As₂S₅ (C2/c), Se_{S} center (site 2 of 3), substitution level 1/20 by r2SCAN+D3(BJ) => substitutional energy 0.12 eV
LiMnBO3 (P-6), Zn substituting for Li, 1 in 6 by r2SCAN+rVV10 (remark: not the ground state) => substitutional energy 4.05 eV
Al₆P₂As₃Sb (Pm), S_{P} center (site 2 of 2), substitution level 1/8 by DFT-PBEsol => substitutional energy 0.22 eV
AlSc₃N₂ (P6₃/mmc), C_{N} center, substitution level 1/16 by vdW-DF2 (remark: doubtful: it includes the strain energy of another functional's geometry) => substitutional energy 2.40 eV
VTi₃C₂N₂ (P4/mmm), W_{V} center, substitution level 1/4 by DFT (r2SCAN) => substitutional energy 1.26 eV
HfFe6Ge4Si2 (P6/mmm), Co substituting for Fe, 1 in 18 by SevenNet-0 (machine-learned potential) => substitutional energy -0.08 eV
Zr₃MgN (Pmmm), S_{N} center, substitution level 1/6 by hybrid DFT (HSE06) => substitutional energy 1.33 eV
Ga₆Pu (P4/nbm), Al_{Ga} center (5-fold site), substitution level 1/24 by PET-OMat-S (machine-learned potential) (remark: not the ground state) => substitutional energy 0.14 eV
HfSrP₂ (R3m), Te_{P} center (6-fold site), substitution level 1/14 by hybrid DFT (HSE06) => substitutional energy 0.28 eV
NaCl-type InP, Ge_{P} center, substitution level 1/16 by DFT (r2SCAN) => substitutional energy 0.87 eV
MoSc₃O₆ (R3̄), Hf_{Sc} center, substitution level 1/12 by DFT-PBEsol => substitutional energy 1.26 eV
TiZr₂HfN₄ (P4mm), W_{Zr} center (site 1 of 2), substitution level 1/8 by DFT (r2SCAN) => substitutional energy 3.81 eV